Calculated properties

CrIr4 (I4/m) by MACE-MPA-0 (machine-learned potential) => volume per atom 14 Å³/atom
WPd3Cu2 (P4/mmm) by DFT (PBEsol) => volume per atom 14 Å³/atom
CaAgF3 (R3c) by SevenNet-l3i5 (machine-learned potential) => volume per atom 16 Å³/atom
Ba3Zn2Ge4 (C2/m) by DFT (r2SCAN) => volume per atom 27 Å³/atom